Computed values

We ran GGA-PBEsol on ZrRb2I3Br3 (R-3m) (at 3 GPa) and found that its computed direct gap Eg,dir is 1.420 eV.
When Hg2CdS2Se (R3m) (-0.75% biaxial strain in the (0001) plane) is calculated with r2SCAN+D4 (remark: doubtful: the gap is so narrow that the bands may be crossed or inverted), the computed direct gap Eg,dir is 0.071 eV.
We ran N12-SX on C14H4S12 (P-1) (-1.2% biaxial strain in the (010) plane) and found that its computed direct gap Eg,dir is 2.054 eV.
When C15H15N3O2 (P-1) (at 4 GPa) is calculated with HISS, the computed direct gap Eg,dir is 2.097 eV and the hole eff. mass (directional harmonic avg.) is 1.913 m₀.
We ran LC-ωPBE on MoCu2O4 (Fd-3m) and found that its computed direct gap Eg,dir is 7.515 eV.
We ran HSE06+D3 on WCl6 (R-3) and found that its computed direct gap Eg,dir is 2.868 eV and its hole eff. mass (directional harmonic avg.) is 4.390 m₀.
We ran r2SCAN+rVV10 on C22H12S4 (P-1) (remark: doubtful: the cell isn't fully relaxed) and found that its computed direct gap Eg,dir is 1.739 eV.
We ran DD-RSH-CAM on C7H10O5 (P21) (at 0.5 GPa) and found that its computed direct gap Eg,dir is 9.684 eV.
We ran HSE on double perovskite ZnUBa2O6 (+3% biaxial strain in the (001) plane) and found that its computed direct gap Eg,dir is 3.558 eV.
When Ge4SSe3 (Pm) (+1% uniaxial strain along [010]) is calculated with r2SCAN+rVV10, the computed direct gap Eg,dir is 1.171 eV.
We ran M06-SX on Ge3ZrO8 (P-42m) and found that its computed direct gap Eg,dir is 4.054 eV.
When Zn4HfGeO8 (C2/m) is calculated with HSE, the computed direct gap Eg,dir is 3.572 eV.
We ran B3LYP on Cs2GeCl3Br (I4mm) and found that its computed direct gap Eg,dir is 2.860 eV.
We ran GFN1-xTB (tight binding) on Mo2SSe3 (P3m1) (+3% biaxial strain in the (0001) plane) (remark: doubtful: it relaxed to a cell whose proportions differ from the given one's by over 8%) and found that its computed direct gap Eg,dir is 0.676 eV.
We ran HSE on PdTl2F3Br (Amm2) (+4.5% shear strain between [001] and [100]) and found that its computed direct gap Eg,dir is 2.932 eV, its energy relative to the unstrained structure is 0.528 meV per atom and its shearing stress (τ) is 0.157 GPa.
When Hg2Zn3MgTe6 (C2) (-1.6% biaxial strain in the (001) plane) is calculated with revM11, the computed direct gap Eg,dir is 5.565 eV.
When GaCuSi2O6 (R3) (+1% biaxial strain in the (0001) plane) is calculated with GGA-PBEsol, the computed direct gap Eg,dir is 0.541 eV.
When Be5Cd3Te8 (R3m) is calculated with HSE, the computed direct gap Eg,dir is 2.008 eV.
We ran GGA-PBEsol on BeNaAs (P4/nmm) and found that its computed direct gap Eg,dir is 1.315 eV.
We ran r²SCAN on Zn4Mg4S7Se (P3m1) (-3% biaxial strain in the (10-10) plane) and found that its computed direct gap Eg,dir is 2.580 eV.
When V2Ca3O8 (C2/m) (-2.25% uniaxial strain along [010]) is calculated with GW (G₀W₀@r2SCAN), the computed direct gap Eg,dir is 6.009 eV. As measured, unstrained V2Ca3O8 (R3c) has an optical gap of 3.5 eV (fundamental absorption boundary, optical absorption).
We ran DFT-LDA on orthorhombic SnSe (Pnma) (+4.5% shear strain between [100] and [001]) and found that its computed direct gap Eg,dir is 0.833 eV. Experimentally, unstrained SnSe (Pnma) has a smallest direct gap of 1.3 eV.
We ran MS2 on Al3Ga2InN6 (P3m1) and found that its computed direct gap Eg,dir is 1.261 eV.
When Ti3HfSi2C6 (P3m1) is calculated with GGA-PBEsol, the computed direct gap Eg,dir is 0.821 eV.